formula	case	theory	remark	infrared intensity (per cell, summed over both in-plane directions) [km/mol]
(111) face of silicon with one hydrogen atom chemisorbed on each outermost atom	band of the twist of CH2 bonded to C and N (3 modes per cell) at the reacting site after the step Si-H* + Hf(NEtMe)4 → Si-Hf(NEtMe)3* + HNEtMe, 1.2 nm² cell	DFT-PBEsol	not checked against measurements; the product may have lower forms; rough, from few k-points	17